Computed values

Li₂SnSiS₄ (space group I4̄2m, No. 121) by r2SCAN -> ΔE_f -1.00 eV/atom
Li2Co5O8 (space group C2/m) by r²SCAN+U -> ΔE_f -1.45 eV/atom
SrCO₃ (space group Pnma, No. 62) by PBE -> ΔE_f -2.26 eV/atom; vs experimental value: formation enthalpy = -1220.1 kJ/mol (298 K)
LiAcTiO₄ (space group I4̄, No. 82) by HSE06 -> ΔE_f -3.11 eV/atom
Ag₂Hg₃I₈ (space group P4̄2m, No. 111) by r²SCAN+D4 -> ΔE_f -0.31 eV/atom
SrNiO₃ (space group P6₃mc, No. 186) by PBE -> ΔE_f -1.67 eV/atom
AlVO₄ (space group P1̄, No. 2) by r2SCAN -> ΔE_f -2.86 eV/atom
K₃InF₆ (space group P2₁/c, No. 14) by r2SCAN -> ΔE_f -3.00 eV/atom